First-principles data

| crystal | symmetry | case | method | local magnetic moment of the Fe defect atom along the cell's [μB] |
|---|---|---|---|---|
| Al3Sc | Pm-3m | Fe on Sc's site | RPBE | 2.41 |
| MoSi2 | I4/mmm | Fe on Mo's site | RPBE | 1.41 |